GaP:Cd (N_Cd = 1×10¹⁵ cm⁻³, ε = +0.5%) by VASP (r2SCAN) (remark: the next with an even envelope) => splitting ΔE to the next level 29.0 meV